monoclinic Ge4Sn2Te3Se3 (C2/m) by PET-OMat-S (machine-learned potential) (remark: without LO-TO splitting) → ω_max(Γ) 162 cm⁻¹
rhombohedral AuSbO2 (R-3m), -3% equibiaxial strain in (0001) by r2SCAN → cell volume per atom 16.7 Å^3/atom
trigonal MgCd5S4Te2 (P3m1) by BEEF-vdW → cell volume per atom 29.5 Å^3/atom
trigonal Na2MoF6 (P-31m) by r2SCAN → formation energy from the elements -2.89 eV per atom
trigonal ordered Ga0.875Al0.125S (P3m1), +1% equibiaxial strain in (0001) by HSE06+D3 → lattice parameter along the a axis 3.613 Å, lattice constant c 31.62 Å, calculated density 3.583 g/cc, avg. NN distance rNN 2.334 Å, shortest Al nearest-neighbour distance 2.317 Å, distance from Al to its farthest first-shell neighbor 2.504 Å
Hf5Zr3Pt2Cu2 (Cm), at 4.5 GPa by SG4 → density of states within about 0.4 eV of the Fermi energy 0.663 states/eV per atom
trigonal TaTi5C4 (P3m1) by vdW-DF-C09 → net magnetic moment μ 0.05 μ_B/atom
epsilon-MoO3, uniaxially strained by -1.5% along [100] by r2SCAN+rVV10 → ΔE vs. the undeformed cell 1.590 meV atom⁻¹, σ_uniaxial (tensile > 0) -2.645 GPa
hexagonal Ti6SnBi2 (P-62m) by r2SCAN → calculated density 7.667 g/cc, avg. NN distance rNN 2.762 Å, lattice parameter along the a axis 7.279 Å, lattice constant c 3.889 Å, Ti-site bond distance averaged over the first neighbor shell 2.989 Å
orthorhombic Ga3BP4 (Amm2) by MACE-MPA-0 (machine-learned potential) → wavenumber of the lowest-lying optical phonon at the Brillouin zone centre (negative if imaginary) 80.24 cm⁻¹
monoclinic Ta2O5 (C2/m) by HSE06+BSE → exciton binding energy (lowest direct state) 0.709 eV, energy of the first bright exciton 4.039 eV, index of refraction at 589 nm (excitons included) 2.092 [experiment: Ta2O5 (phase not stated): refractive index 2.28 (at 400 nm)]
Ru2CoCu5 (P3m1) by r2SCAN → calculated density 9.835 g/cc, avg. NN distance rNN 2.539 Å, lattice parameter along the a axis 2.589 Å, lattice constant c 16.83 Å, ⟨d⟩ from the Co site to its 12 NNs 2.563 Å
SrZnBiSb (I4/mmm) by PET-OMat-S (machine-learned potential) → GH 19.24 GPa, Hill Young's modulus EH 49.36 GPa, C11 72.54 GPa, C12 31.74 GPa, C13 25.88 GPa, C33 42.83 GPa
tetragonal ordered ZrTa1.5Nb0.5N (P4mm), -0.8% equibiaxial strain in (001) by r2SCAN → strain component in the direction normal to (001) 0.756 %
tetragonal Ba2TiGeO6 (P4/mmm), using the Ba2ZrGeO6 cell parameters by r2SCAN → calculated min. direct gap 2.271 eV
rhombohedral Pb3SnHgS5 (R3m) by r2SCAN → hole effective mass (harmonic mean over directions) 0.394 m₀
monoclinic ScCuS2O8 (C2/m) by PBEsol → calculated band gap Eg 2.38 eV
monoclinic Ca3Cu3Ga6Sn2Si (C2), at 6 GPa by r2SCAN → distance from Ga to its farthest first-shell neighbor 2.647 Å, volumetric strain -7.180 %
monoclinic Mn5Fe (Cm), (100) in-plane biaxial strain of +1.6%, no out-of-plane cell relaxation by HSEsol → calculated band gap Eg 0.00 eV
tetragonal Ti2TaMoRh2 (P4mm) by HSE06 → wavenumber of the lowest-lying optical phonon at the Brillouin zone centre (negative if imaginary) 55.83 cm⁻¹
Ta (Cccm) by r2SCAN (remark: doubtful) → lattice constant c 14.65 Å
orthorhombic MnGa2PO8 (Cmmm) by PBEsol → cell volume per atom 9.1 Å^3/atom
tetragonal Ti2Rh8Zn3InGa2 (I4/mmm) by mBEEF (remark: doubtful: it includes the strain energy of another functional's geometry) → formation energy from the elements -0.76 eV per atom
TaRu5Al4 (P4/mmm) by r2SCAN → cell volume per atom 13.9 Å^3/atom
monoclinic RhCo6 (C2/m), +1.5% equibiaxial strain in (001) by r2SCAN → density of states within about 0.2 eV of the Fermi energy 0.756 states/eV per atom, electron spin polarization in an energy window around EF -60.56 %, largest single-site spin moment (m_max) 1.973 μB, mean in-plane normal stress in the tension-positive convention 5.730 GPa
rhombohedral ordered Mg0.2Cd0.8S0.6Se0.4 (R3m) by PET-OMAD-S (machine-learned potential) → GH 14.74 GPa, Hill Young's modulus EH 40.59 GPa, C11 80.09 GPa, C12 44.76 GPa, C13 39.45 GPa, C33 85.48 GPa
monoclinic Pd3Cu7 (C2/m), uniaxially strained by -1.2% along [001] by r2SCAN → lattice parameter along the a axis 13.29 Å, cell length b 3.775 Å, lattice constant c 5.136 Å, calculated density 10.13 g/cc, avg. NN distance rNN 2.545 Å, shortest Cu nearest-neighbour distance 2.528 Å
C24H15NF6O8S8 (P-1) by rVV10 → cell volume per atom 10.5 Å^3/atom
tetragonal Ti2AuNiCu2In2 (P-4m2) by r2SCAN → density of states within about 0.2 eV of the Fermi energy 0.306 states/eV per atom, GH 45.56 GPa, Hill Young's modulus EH 123.6 GPa, C11 228.4 GPa, C12 68.46 GPa, C13 132.6 GPa
trigonal NaZr2Cl6 (P-31m), using the NaTi2Cl6 cell parameters by SCAN → density of states within about 0.2 eV of the Fermi energy 1.018 states/eV per atom
orthorhombic KLiSeO4 (Imm2), Imm2-ordered by r2SCAN → calculated density 2.183 g/cc, avg. NN distance rNN 1.818 Å, lattice parameter along the a axis 5.295 Å, cell length b 5.730 Å, lattice constant c 28.44 Å
orthorhombic ZrPtGe (Pnma), -0.5% equibiaxial strain in (001) by TASK → density of states within about 0.4 eV of the Fermi energy 0.194 states/eV per atom